Within r²SCAN, orthorhombic KAlO2 is found to have a magnetization M of 0.00 μB/atom.
Within r²SCAN, RbVMoO6 (Pnma) is found to have a magnetization M of 0.00 μB/atom.
Within r²SCAN, K2Zn2AlAs3 (P63mc) is found to have a magnetization M of 0.00 μB/atom.
NaSc(SO4)2 (R3) was studied in r2SCAN+rVV10, where its magnetization M equals 0.00 μB/atom.
Within r²SCAN, NaSi3BO8 (P-1) is found to have a magnetization M of 0.00 μB/atom.
Ba4Hf3PoO12 (I4/m) was studied in HSE06, where its magnetization M equals 0.00 μB/atom.
RbCaBr3 (Pnma) was studied in r2SCAN+rVV10, where its magnetization M equals 0.00 μB/atom.
AgBr5Cl4 (P-4) was studied in r2SCAN+rVV10, where its magnetization M equals 0.00 μB/atom.
Within r²SCAN, BaCu7Tl3P16 (P-43n) is found to have a magnetization M of 0.00 μB/atom.
ZnGa6Al (Pm) was studied in r2SCAN+rVV10, where its magnetization M equals 0.00 μB/atom.
Within r²SCAN, MgCrHf2N4 (I-4m2) is found to have a magnetization M of 0.36 μB/atom.
Within r2SCAN+rVV10, Cs2Hg3I8 (Cm) is found to have a magnetization M of 0.00 μB/atom.
TiRuP (P-62m) was studied in r²SCAN, where its magnetization M equals 0.00 μB/atom.
Cu2CdTiSe4 (P-42m) was studied in r2SCAN+rVV10, where its magnetization M equals 0.00 μB/atom.
Within rev-vdW-DF2, Y2O2S (P6_3/mmc) is found to have a magnetization M of 0.00 μB/atom.
Within r²SCAN, K3CdAsTe (Pmc2_1) is found to have a magnetization M of 0.00 μB/atom.
SnTa2O6 (P-31m) was studied in HSE06, where its magnetization M equals 0.00 μB/atom.
Within r²SCAN, CoPdAs (P4/nmm) is found to have a magnetization M of 0.00 μB/atom.
Within r²SCAN, K2NbSbO6 (R-3m) is found to have a magnetization M of 0.00 μB/atom.
Within r²SCAN, Li2MgPd (Fm-3m) is found to have a magnetization M of 0.00 μB/atom.
ordered LiBr0.75Cl0.25 (R-3m) was studied in r2SCAN+rVV10, where its magnetization M equals 0.00 μB/atom.
Within r²SCAN, TiRh8Cu3Sn4 (Pm-3m) is found to have a magnetization M of 0.00 μB/atom.
Within PBEsol, K2PbSnO3 (P2_1) is found to have a magnetization M of 0.00 μB/atom.
Within r²SCAN, Ce2BiON (I-4m2) is found to have a magnetization M of 0.00 μB/atom.
Zr3P2Te (R-3m) was studied in PBEsol, where its magnetization M equals 0.00 μB/atom.
KBF4 (Cmcm) was studied in r2SCAN+rVV10, where its magnetization M equals 0.00 μB/atom.
K2HfS2F2 (Pbam) was studied in r2SCAN+rVV10, where its magnetization M equals 0.00 μB/atom.
MgWO4 (I4_1/a) was studied in r²SCAN, where its magnetization M equals 0.00 μB/atom.
Within r²SCAN, Ca4Rh3H12 (Im-3m) is found to have a magnetization M of 0.00 μB/atom.
Ta5As4 (I4/m) was studied in r²SCAN, where its magnetization M equals 0.00 μB/atom.
Within r2SCAN+rVV10, Na2TiTeO6 (Fm-3m) is found to have a magnetization M of 0.00 μB/atom.
Li2Ba3AgAs3 (P-6m2) was studied in r2SCAN+rVV10, where its magnetization M equals 0.00 μB/atom.